Computed values

wurtzite ZnO, S_O-V_Zn complex, charge -1, spin 1/2, about Cs symmetry, nucleus: Zn with 3 O at 1.95 to 1.96 Å and 1 S at 2.30 Å, 2.3 Å from the atom with the most spin, mean of 2 alike / HSE06 (remark: this charge is never the stable one) / quadrupole coupling eQVzz/h of ⁶⁷Zn: 13.3 MHz / field-gradient asymmetry η: 0.61 / net spin on the atom (in its Voronoi cell): 0.023 electrons / net s spin on the atom (in its PAW sphere): -0.002 electrons / net p spin on the atom (in its PAW sphere): 0.004 electrons / net d spin on the atom (in its PAW sphere): 0.011 electrons